Computed values

Q: What does HSE give for BPSe4 (I-4)?
A: The theoretical maximum bandgap in the neighbourhood of the Fermi energy is 2.039 eV and the theoretical ε(lowest unoccupied) − ε(highest occupied) is 2.039 eV.

Q: What does r2SCAN+D3(BJ) give for a sheet of ScIBr (P21/m) (3 layers)?
A: The nearest-neighbor distance averaged over all atoms is 2.790 angstrom, the thickness d from the bottommost to the topmost atom is 17.68 angstrom and the average interlayer distance d is 6.964 angstrom.

Task: estimate the GGA-PBEsol result for TaNb₅W₄Mo₄ (No. 38).
Answer: compression modulus 249 GPa

Task: estimate the LDA result for a vanadium-on-Nb substitution (site 2 of 3) in Nb₃WS₈ (No. 8) (substitution level 1/9).
Answer: DOS near EF (about ±0.4 eV) 0.571 states/eV per atom, spin polarization near the Fermi level -0.52 % and maximum site-projected spin moment 0.420 μB